Calculated properties

compound & space group & system & method & volume [Å³ per atom] \\
\hline
B2NP & P-6m2 & pressurized to 4.5 GPa & rev-vdW-DF2 & 11.7 \\
ordered Sn1.5Ge0.5C & P3m1 & - & LDA & 19.6 \\